Compound; Space group; Case; Theory; Result
AlB₂As₃; #119; pressurized to 7.5 GPa; LDA+SOC; computed minimum direct band gap 0.455 eV
Ga₅NAs₄; #44; -; PET-OMat-S (machine-learned potential); "VRH shear modulus G 42.00 GPa; Young's modulus (Voigt–Reuss–Hill average) 104.5 GPa; Poisson's ratio from the Hill-averaged bulk and shear moduli 0.244; Vickers hardness HV from an empirical formula 6.343 GPa; isotropic aggregate VP 4.853 km/s; transverse sound velocity vt of the polycrystalline aggregate 2.824 km/s"